First-principles data

At the DFT-r2SCAN level, an O atom (bonded to 1 In and 3 Zn; 2.79 Å from the defect) at an O vacancy with one H 4.0 Å away (charge -1; as H on metal; the missing O was bonded to 4 Zn; the metals nearest to the vacant site are In at 1.9 Å, Zn at 2.0 Å, Zn at 2.0 Å, Zn at 2.0 Å and In at 3.2 Å) in amorphous In-Zn oxide (In:Zn = 1:5) (remark: such values missed their lab check; a learned potential made the glass; it may ionize in a larger cell; metals trap two of the electrons, and in HSE06 such forms are almost never as stable as charge +1) shows a quadrupole coupling C_Q of ¹⁷O of -2.20 MHz and a field-gradient asymmetry η of 0.89.

At the transition-state theory on RPBE level, a single Y adatom on θ-TaN(0001), with a full layer of NH in the places of the next N (remark: the same calculation in r2SCAN+rVV10 missed its lab check on barriers; it has partly or wholly broken a bond of the surface; an idealized termination; the prefactor is assumed, and may be tenfold off) shows a rate per path of hopping in the easiest direction (25 °C) of 6.8e-16 s⁻¹, a rate per path of hopping in the easiest direction (100 °C) of 3.6e-10 s⁻¹, a rate per path of hopping in the easiest direction (250 °C) of 0.0013 s⁻¹ and a rate per path of hopping in the easiest direction (400 °C) of 5.8 s⁻¹.

According to r2SCAN molecular dynamics, the recoil ejection of Cu from the surface of initially adsorbate-free Cu(111) slab with O added at an areal density of 1.5 nm⁻² (Cu pushed directly away from the surface along its normal, 9 Cu-Cu and 1 Cu-O bonds holding it, 1.09 Å beneath the uppermost atom, 0.66 nm² cell at 0 K) (remark: this method missed its lab check on differences between elements' cohesive energies; it probably has to squeeze past another atom; from the kinematics of one elastic head-on hit from behind, so not a sputtering threshold) has a minimum He ion energy to give the threshold recoil of 27.3 eV, a minimum Ne ion energy to give the threshold recoil of 8.31 eV, a minimum Ar ion energy to give the threshold recoil of 6.41 eV, a minimum Kr ion energy to give the threshold recoil of 6.20 eV, a minimum Xe ion energy to give the threshold recoil of 6.92 eV and a minimum electron energy to give the threshold recoil of 153 keV.

According to DFT-HSE06, a Rh_Si center in diamond cubic Si (charge-neutral, 1 unpaired spin) (remark: rough, as its electronic state depends on the k-points) has an on-site force constant of Rh (softest direction) of 13.1 eV/Å², an on-site force constant of Rh (intermediate direction) of 13.1 eV/Å² and an on-site force constant of Rh (stiffest direction) of 16.2 eV/Å².

At the RPBE on r2SCAN geometries level, one impact of a neutral 35 eV Ar atom on bare amorphous Al2O3 (incident along the normal, aimed at a point 0.1 Å from the highest atom, which is O, on a line that passes 0.10 Å from O at the top and 1.49 Å from Al 0.5 Å below the top, slab at 0 K, at the moment of the greatest force on the projectile) (remark: not checked against measurements; one trajectory, not a mean; a learned potential made the glass) shows a potential energy (relative to the slab at rest and the projectile far away) of 12.80 eV.

At the rev-vdW-DF2 level, the band of the O-C stretch of CH3 bonded to O (the lower in wavenumber of 2 such; one mode per cell) at the reacting site after the step Hf-O-H* + Ti(OMe)4 → Hf-O-Ti(OMe)3* + MeOH (earlier: HfCl4 binds at O-H and loses Cl as HCl, then H2O replaces the grafted group's Cl with OH, releasing HCl (three times)) on α-cristobalite SiO2(101) with 4.9 single silanols per nm² (1.6 nm² cell) (remark: such values missed their lab check in r2SCAN+rVV10; the product may have lower forms) shows a harmonic wavenumber of 1056 cm-1.

At the DFT-r2SCAN level, an O atom (bonded to 2 In and 1 Ga; 2.97 Å from the defect) at interstitial H (charge -1; as a hydroxyl; nearest metals Ga at 2.4 Å, Ga at 2.5 Å, In at 3.1 Å, Ga at 3.3 Å and Ga at 3.3 Å) in amorphous 1:2:1 indium-gallium-zinc oxide (remark: such values missed their lab check; a learned potential made the glass; metals trap two of the electrons, and in HSE06 such forms are almost never as stable as charge +1; includes a lasting rearrangement of the glass) shows a quadrupole coupling C_Q of ¹⁷O of 5.37 MHz and a field-gradient asymmetry η of 0.48.

According to HSE06-D3(BJ)//r2SCAN+rVV10, the etch step (*Ge)(*GeH)GeCl2 → the surface without it + GeCl2(g) (GeCl2 leaving; once the site has reacted with 1 HCl) on H-terminated Ge(110) (one H per surface Ge atom) (in-plane cell area of 1.36 nm²) (remark: r2SCAN+rVV10 missed its lab check on barriers) has an activation barrier of 1.23 eV and a reverse barrier (from the adsorbed products) of 0.76 eV.

According to DFT-r2SCAN, Fe diffusion by exchange with a vacancy in NbB2 in P6/mmm (substituting for Nb, as a complex with a vacant Nb site) (remark: not checked against measurements; the ideal crystal is unstable in this method; an upper bound; activation energies built on it missed their lab check) has a migration barrier (within the (001) plane) of 4.89 eV, a upper bound on the migration barrier (in all three dimensions) of 6.83 eV and a top of the highest hop in which the guest moves (above the lowest guest-vacancy pair) of 1.28 eV.

According to DFT-PBEsol, an ordered alloy with Cr on 1 of 16 Mo sites in Mo in Im-3m (neutral Mo15Cr cell of symmetry Pm-3m, in tension along [100], other stresses relaxed) has a true tensile stress (at 1% tensile strain) of 4.08 GPa, a true tensile stress (at 2.5% tensile strain) of 9.67 GPa, a true tensile stress (at 5% tensile strain) of 17.5 GPa, a true tensile stress (at 7.5% tensile strain) of 23.7 GPa, a true tensile stress (at 10% tensile strain) of 28.0 GPa and a true tensile stress (at 11.8% tensile strain) of 28.9 GPa.

According to r2SCAN-D4/SMD//B3LYP-D4, the cleavage of the Ga–O bond by aqueous F⁻ in the GaCl2(H2O)-OGa(OH)2(H2O) cluster model of Ga2O3 (3 extra explicit H2O, [etchant] = 1 M, incoming ligand coordinates to the metal first) (remark: this method missed its lab check; includes the metal's uptake of water; the metal may hold too few waters; forms with a further bridge, which can be much lower, were left out) has a Gibbs energy of the reactant complex relative to the separated reactants (25 °C) of -15.9 kJ/mol, a Gibbs energy of the first transition state relative to the separated reactants (Ga-F forms, 25 °C) of 2.6 kJ/mol, a Gibbs energy of the intermediate relative to the separated reactants (with the bond whole and a new group other than water on the metal, 25 °C) of -27.5 kJ/mol, a Gibbs energy of the second transition state relative to the separated reactants (Ga-O breaks, 25 °C) of -3.0 kJ/mol and a Gibbs energy of the product complex relative to the separated reactants (25 °C) of -19.1 kJ/mol.

According to DFT-r2SCAN, a Zn atom (bonded to 6 O; 3.81 Å from the defect) at an O vacancy (charge 0; the missing O was bonded to 2 Ga and 2 Zn; nearest metals Ga at 1.2 Å, Ga at 1.6 Å, Zn at 2.4 Å, Zn at 2.4 Å and Zn at 3.4 Å) in amorphous Ga-Zn oxide (Ga:Zn = 1:1) (remark: not checked against measurements; a learned potential made the glass; with the core hole its sign may differ) has an initial-state Zn 1s binding-energy shift (relative to its element's mean in the defect-free film) of -0.59 eV and an initial-state Zn 1s binding-energy shift (relative to the same atom without the defect) of 0.04 eV.

According to rev-vdW-DF2, Al(C2H5)3Cl* + NiCl* → Al(C2H5)2Cl* + Ni(C2H5)Cl* on Ni2Al3(10-11) (Al termination) (remark: this method missed its lab check) has an activation barrier from the separately adsorbed reactants of 1.10 eV.

According to PBEsol (partly with r2SCAN force constants) + T-matrix and Boltzmann transport, P on O's site in rutile SnO2 in P42/mnm (charge +3, P relaxed off the site, like an interstitial beside a vacancy, no free-carrier scattering, 1e20 defects/cm³, averaged over directions) (remark: the same calculation in r2SCAN missed its lab check on dopants that give free carriers) has a lattice thermal conductivity at 300 K (with only the defect's mass change) of 37.6 W/(m K).

At the HISS level, interstitial O near the interface of amorphous Al2O3 on amorphous InGaZn4O7 (6.7 Å into the amorphous InGaZn4O7 from interface 1, bonded to 2 O at charge +2, bonded to 1 Ga + 1 In + 2 Zn at charge -2) (remark: one site in one model; the same calculation in HSE06 missed its lab check) shows an effective correlation energy U (charge +1) of -0.11 eV, an effective correlation energy U (charge 0) of 1.38 eV and an effective correlation energy U (charge -1) of -1.03 eV.

At the DFT-r2SCAN level, an O atom (bonded to 2 Ga and 2 Zn; 2.86 Å from the defect) at an O vacancy holding one H (charge +1; as H on metal; the missing O was bonded to 3 In and 1 Zn; nearest metals Zn at 1.9 Å, In at 2.1 Å, In at 2.2 Å, In at 2.8 Å and Zn at 3.0 Å) in amorphous 5:1:3 indium-gallium-zinc oxide (remark: such values missed their lab check; a learned potential made the glass) shows a quadrupole coupling C_Q of ¹⁷O of 1.49 MHz and a field-gradient asymmetry η of 0.41.

At the HSE06+rVV10 on r2SCAN+rVV10 geometries level, one Sc atom on free-standing monolayer 1T-HfS2 with two S vacancies, one in each face and as close as they can be (remark: not checked against measurements) shows a barrier to pass through the sheet from where it lands of 1.80 eV.

At the optB88-vdW//rev-vdW-DF2 level, SiH2I2 on the Si/Ti-terminated (0001) surface of Ti5Si3 (remark: the same calculation in rev-vdW-DF2 missed its lab check on binding energies; the program warned about an electronic state; an adsorbate has partly split; some starts fell apart, so it may be short-lived) shows a harmonic free energy of adsorption at 10 Pa (200 °C) of -1.80 eV, a harmonic free energy of adsorption at 10 Pa (300 °C) of -1.53 eV and a harmonic free energy of adsorption at 10 Pa (400 °C) of -1.27 eV.

According to rev-vdW-DF2, CH2 adsorbed on the Ir(111) surface with 3.1 preadsorbed acetylacetonate ligands per nm² (1.61 nm² cell, acac: acetylacetonate) (remark: the layer rearranges into a lower form than its reference; the layer has a lower arrangement that the search missed; the search may have missed a lower arrangement of the layer) has a net Bader charge on the adsorbate of -0.28 e, a work function change on adsorption of -0.07 eV and a highest harmonic wavenumber of the adsorbate of 2997 cm-1.

At the ωB97X-D3(BJ) level, the transition state of the gas-phase protolysis Pt(CH3)2(cod) + CH3CH2OH → Pt(CH3CH2O)(CH3)(cod) + CH4 (singlet path; cod: 1,5-cyclooctadiene) shows a magnitude of the imaginary frequency of 1375 cm-1 and a total Hirshfeld charge on the first reactant's atoms of 0.18 e.

At the PBE0-D3(BJ)//ωB97X-D3(BJ) level, the gas-phase ligand exchange Rh(Me-amd)(CO)2 + AlCl3 → RhCl(CO)2 + Al(Me-amd)Cl2 (Me-amd: N,N'-dimethylacetamidinate) (remark: not checked against measurements) shows a reaction enthalpy at 298 K of -26.3 kJ/mol.

At the HSE06-D3(BJ)//r2SCAN+rVV10 level, the reaction Pd* + Cl* + HBr(g) → PdBr* + HCl(g) at a top Pd atom (originally bonded to 4 Cl) on α-PdCl2 (110) (cell area 1.55 nm²) (remark: not checked against measurements) shows a reaction energy of the ligand's uptake of -0.35 eV.

At the r2SCAN with HSE06 band edges level, Rh on Zn's site in zinc-blende ZnSe in F-43m (remark: such peaks were too low in GaN) shows an emission peak if radiative (electron capture at charge +1) of 1.70 eV.

According to ωB97M-V//r2SCAN+rVV10, the ligand transfer F* + AlCl3 → Cl* + AlFCl2, which hands Cl to the added Zr atom (originally bonded to 6 F) on β-ZrF4(100) with one added ZrF4 unit (cell area 1.54 nm²) (remark: r2SCAN+rVV10 missed its lab check on barriers; a lower path may exist) has an activation barrier (from the adsorbed state) of 0.85 eV, a transition-state energy (relative to the separated reactants) of -1.12 eV, a reverse barrier (from the adsorbed products) of 0.12 eV and an overall barrier (largest rise from any state to a later one, desorption included) of 2.06 eV.

According to HSE06 ΔSCF, an O atom (bonded to 2 Si at 1.58 to 1.74 Å with an angle of 141°; 2.7 Å from the defect's centre; 2.5 Å into the amorphous SiO2 from the Si0.75Ge0.25/SiO2 interface at the channel's upper face) at a Si dangling bond (backed by one Ge, one O and one Si) with added O (charge -1; 0.3 Å into the amorphous SiO2 from the Si0.75Ge0.25/SiO2 interface at the channel's upper face) in a stack of HfO2/SiO2 on Si0.75Ge0.25(001) pseudomorphically strained to Si (remark: atoms' shifts narrowly missed their lab check; one small model of the interface; the alloy is an ordered stand-in) has a core-level O 1s binding-energy shift (relative to the mean line inside the amorphous SiO2 on the channel's upper face without the defect) of -1.85 eV.

According to DFT-r2SCAN, an O atom (bonded to 2 In and 1 Ga; 2.87 Å from the defect) at an O vacancy (charge +2; the missing O was bonded to 3 In; nearest metals In at 2.3 Å, In at 2.6 Å, Ga at 2.9 Å, In at 3.3 Å and Ga at 3.4 Å) in a-In-Ga-O (cation ratio In:Ga = 2:1) (remark: not checked against measurements; a learned potential made the glass; without the cell's charged background, about 0.2 eV higher per unit of positive charge; with the core hole its sign may differ) has an initial-state O 1s binding-energy shift (relative to its element's mean in the defect-free film) of 0.10 eV and an initial-state O 1s binding-energy shift (relative to the same atom without the defect) of 0.39 eV.

At the r2SCAN-D4/SMD//B3LYP-D4 level, the H3PO4-assisted hydrolysis of the Si-O bond of Si(OH)2F-OH in aqueous solution (3 additional explicit water molecules, 1 M etchant, associative mechanism) (remark: this method missed its lab check; in ωB97M-V/SMD it lies below a neighboring minimum, so is no barrier from that side) shows a Gibbs energy of the second transition state relative to the separated reactants (2 H transfers, 25 °C) of 30.8 kJ/mol.

At the B3LYP-D4/C-PCM with no outer waters level, aqueous [Ba(C2O4)(OH)(H2O)6]⁻ (distorted dodecahedral, singlet, ligand bound by 1 carboxyl O; ligand, in any protonation state: oxalate) shows a bond length from Ba to the ligand's carboxyl O of 2.761 Å, a bond length from Ba to hydroxide of 2.647 Å, a shortest bond length from Ba to water of 2.786 Å and a longest bond length from Ba to water of 2.986 Å.

According to DFT-HSE06, a Ta_In center in zinc-blende InP (total spin moment of 0 μB in the +2 charge state and 1 μB in the +1 charge state) has a transition level above valence band (+2/+1) of 0.55 eV and a transition level below conduction band (+2/+1) of 0.80 eV.

At the r2SCAN+rVV10 level, Si(OEt)4 adsorbed on fluorinated β-Ga2O3(010), with 2.9 terminal F and 8.7 bridging F per nm² (molecular adsorption, coverage 0.73 nm⁻²) (remark: the surface is metastable, as it has a lower form) shows a shortest bond from adsorbate O to surface Ga of 1.96 Å, a shortest bond from adsorbate Si to surface F of 1.85 Å, a largest change in Si-O bond length on adsorption of 0.124 Å, a largest change in C-O bond length on adsorption of 0.054 Å and a largest change in C-C bond length on adsorption of -0.011 Å.

At the HSE06 on r2SCAN geometries level, an O atom (bonded to 2 In and 1 Zn; to 2 In and 2 Zn without the defect; 2.91 Å from the defect) at an O vacancy holding one H (charge -1; as H on metal; the missing O was bonded to 1 In, 1 Ga and 2 Zn; nearest metals In at 1.6 Å, Ga at 1.6 Å, Zn at 2.5 Å, Ga at 2.9 Å and Zn at 2.9 Å) in amorphous 1:1:2 indium-gallium-zinc oxide (remark: such values missed their lab check; a learned potential made the glass; metals trap two of the electrons, and in HSE06 such forms are almost never as stable as charge +1) shows a quadrupole coupling C_Q of ¹⁷O of -5.05 MHz.

At the harmonic transition-state theory on RPBE//rev-vdW-DF2 level, the elementary step SiH2I2* → SiHI2* + H* on RuSi(110) (CsCl structure, Ru/Si termination) precovered with 5.1 I nm⁻² (A = 0.97 nm²) shows a log10 of the reaction probability per collision from the gas (300 °C, if the layer doesn't block it) of -20.8.